DFT results

Ni3MgO4 [I4/mmm] by HSE -> phonon mean free path at 50% cumulative lattice thermal conductivity at 300 K (BTE, HSE06) 634.8 nm, τ_4ph⁻¹/τ_tot⁻¹ for heat-carrying phonons at T = 300 K (HSE06, Boltzmann equation) 7.2 %